formula & space group & theory & remark & ΔH$_{mix}$ relative to Be$_2$Ge$_2$PSbAs$_2$ (P1) and Be$_2$Si$_2$PSbAs$_2$ (P1) [meV per atom] \\
\hline
triclinic ordered BeSi$_{0.5}$Ge$_{0.5}$P$_{0.5}$Sb$_{0.5}$As & P1, No. 1 & rSCAN & doubtful: it includes the strain energy of another functional's geometry & -1.754 \\